## GaPtLa (space group P6₃/mmc)
r2SCAN results
ΔH_f: -1.10 eV per atom

## In₆Ba (space group P4/nbm)
r2SCAN results
mean Bader atomic volume of barium: 29.4 Å³
mean Bader atomic volume of indium: 30.0 Å³